Computed values

Q: What does r2SCAN give for Sc3PdAl3Sn2 intermetallic (space group P-62m, hexagonal)?
A: The intraband plasma frequency is 3.12 eV, the r.m.s. Fermi speed is 4.14 ×10⁵ m/s, the electrical resistivity times electron MFP is 22.2 ×10⁻¹⁶ Ω m², the minimum plasma energy ħω_p is 2.50 eV, the plasma frequency along the direction where it is highest is 3.39 eV and the resistivity–mean free path product along the best axis is 18.9 ×10⁻¹⁶ Ω m².

Q: What does r2SCAN give for YInAl2 intermetallic (space group P4/mmm, tetragonal)?
A: The intraband plasma frequency is 5.95 eV, the r.m.s. Fermi speed is 9.32 ×10⁵ m/s, the electrical resistivity times electron MFP is 14.0 ×10⁻¹⁶ Ω m², the minimum plasma energy ħω_p is 5.71 eV, the plasma frequency along the direction where it is highest is 6.40 eV and the resistivity–mean free path product along the best axis is 11.8 ×10⁻¹⁶ Ω m².

Task: estimate the r2SCAN result for vanadium iron cobalt germanide (VFeCoGe) (space group F-43m, cubic).
Answer: intraband plasma frequency 1.99 eV, r.m.s. Fermi speed 2.48 ×10⁵ m/s, electrical resistivity times electron MFP 30.8 ×10⁻¹⁶ Ω m² and current spin polarization 94 %

Task: estimate the r2SCAN result for LaY3Ni8 (space group R3m).
Answer: intraband plasma frequency 2.48 eV, r.m.s. Fermi speed 3.19 ×10⁵ m/s, electrical resistivity times electron MFP 27.3 ×10⁻¹⁶ Ω m², minimum plasma energy ħω_p 2.43 eV, plasma frequency along the direction where it is highest 2.51 eV and resistivity–mean free path product along the best axis 26.6 ×10⁻¹⁶ Ω m²

Task: estimate the r2SCAN result for C3S3Ta2Ti4 (space group C2/c, monoclinic).
Answer: intraband plasma frequency 4.14 eV, r.m.s. Fermi speed 4.80 ×10⁵ m/s, electrical resistivity times electron MFP 14.5 ×10⁻¹⁶ Ω m², minimum plasma energy ħω_p 3.05 eV, plasma frequency along the direction where it is highest 4.60 eV and resistivity–mean free path product along the best axis 11.9 ×10⁻¹⁶ Ω m²

Task: estimate the r2SCAN result for Y8IrIn2 intermetallic (space group C2/m, monoclinic).
Answer: intraband plasma frequency 1.63 eV, r.m.s. Fermi speed 2.06 ×10⁵ m/s, electrical resistivity times electron MFP 41.3 ×10⁻¹⁶ Ω m², minimum plasma energy ħω_p 1.51 eV, plasma frequency along the direction where it is highest 1.75 eV and resistivity–mean free path product along the best axis 37.3 ×10⁻¹⁶ Ω m²

Task: estimate the r2SCAN+rVV10 result for CSe2Ta2 (space group P-3m1, trigonal).
Answer: intraband plasma frequency 3.26 eV, r.m.s. Fermi speed 6.63 ×10⁵ m/s, electrical resistivity times electron MFP 31.9 ×10⁻¹⁶ Ω m², minimum plasma energy ħω_p 0.71 eV, plasma frequency along the direction where it is highest 3.97 eV and resistivity–mean free path product along the best axis 21.7 ×10⁻¹⁶ Ω m²

Q: What does r2SCAN give for Ti5Ni6Zn intermetallic (space group Immm, orthorhombic)?
A: The intraband plasma frequency is 3.16 eV, the r.m.s. Fermi speed is 2.36 ×10⁵ m/s, the electrical resistivity times electron MFP is 12.9 ×10⁻¹⁶ Ω m², the minimum plasma energy ħω_p is 2.72 eV, the plasma frequency along the direction where it is highest is 3.49 eV and the resistivity–mean free path product along the best axis is 11.1 ×10⁻¹⁶ Ω m².

Task: estimate the r2SCAN result for Pd3Au4In intermetallic (space group Immm, orthorhombic).
Answer: intraband plasma frequency 5.92 eV, r.m.s. Fermi speed 7.84 ×10⁵ m/s, electrical resistivity times electron MFP 11.9 ×10⁻¹⁶ Ω m², minimum plasma energy ħω_p 5.26 eV, plasma frequency along the direction where it is highest 6.25 eV and resistivity–mean free path product along the best axis 10.7 ×10⁻¹⁶ Ω m²

Task: estimate the r2SCAN result for Ag4ZnIn2 intermetallic (space group C2/m, monoclinic).
Answer: intraband plasma frequency 6.67 eV, r.m.s. Fermi speed 11.0 ×10⁵ m/s, electrical resistivity times electron MFP 13.0 ×10⁻¹⁶ Ω m², minimum plasma energy ħω_p 5.55 eV, plasma frequency along the direction where it is highest 7.35 eV and resistivity–mean free path product along the best axis 11.1 ×10⁻¹⁶ Ω m²

Q: What does r2SCAN give for SrCuGa3 intermetallic (space group I4mm, tetragonal)?
A: The intraband plasma frequency is 6.11 eV, the r.m.s. Fermi speed is 9.26 ×10⁵ m/s, the electrical resistivity times electron MFP is 12.4 ×10⁻¹⁶ Ω m², the minimum plasma energy ħω_p is 5.60 eV, the plasma frequency along the direction where it is highest is 6.34 eV and the resistivity–mean free path product along the best axis is 11.3 ×10⁻¹⁶ Ω m².

Q: What does r2SCAN give for ScTa6Sn6 (space group P6/mmm)?
A: The intraband plasma frequency is 2.32 eV, the r.m.s. Fermi speed is 5.04 ×10⁵ m/s, the electrical resistivity times electron MFP is 48.7 ×10⁻¹⁶ Ω m², the minimum plasma energy ħω_p is 2.31 eV, the plasma frequency along the direction where it is highest is 2.33 eV and the resistivity–mean free path product along the best axis is 44.7 ×10⁻¹⁶ Ω m².

Q: What does r2SCAN give for barium nickel plutonium nitride (BaNiPu2N4) (space group Cmcm, orthorhombic)?
A: The intraband plasma frequency is 1.08 eV, the r.m.s. Fermi speed is 1.41 ×10⁵ m/s, the electrical resistivity times electron MFP is 65.7 ×10⁻¹⁶ Ω m², the minimum plasma energy ħω_p is 0.44 eV, the plasma frequency along the direction where it is highest is 1.58 eV and the resistivity–mean free path product along the best axis is 32.9 ×10⁻¹⁶ Ω m².

Task: estimate the r2SCAN result for CMn2Si2Y (space group P4/mmm, tetragonal).
Answer: intraband plasma frequency 3.49 eV, r.m.s. Fermi speed 4.40 ×10⁵ m/s, electrical resistivity times electron MFP 18.7 ×10⁻¹⁶ Ω m², minimum plasma energy ħω_p 2.92 eV, plasma frequency along the direction where it is highest 4.42 eV and resistivity–mean free path product along the best axis 12.1 ×10⁻¹⁶ Ω m²

Q: What does r2SCAN give for SrCa3Rh intermetallic (space group P-1, triclinic)?
A: The intraband plasma frequency is 2.54 eV, the r.m.s. Fermi speed is 3.78 ×10⁵ m/s, the electrical resistivity times electron MFP is 30.6 ×10⁻¹⁶ Ω m², the minimum plasma energy ħω_p is 2.33 eV, the plasma frequency along the direction where it is highest is 2.70 eV and the resistivity–mean free path product along the best axis is 27.2 ×10⁻¹⁶ Ω m².

Q: What does r2SCAN give for Mg2Ag4Sn intermetallic (space group Immm, orthorhombic)?
A: The intraband plasma frequency is 6.29 eV, the r.m.s. Fermi speed is 9.80 ×10⁵ m/s, the electrical resistivity times electron MFP is 12.9 ×10⁻¹⁶ Ω m², the minimum plasma energy ħω_p is 5.78 eV, the plasma frequency along the direction where it is highest is 6.54 eV and the resistivity–mean free path product along the best axis is 11.8 ×10⁻¹⁶ Ω m².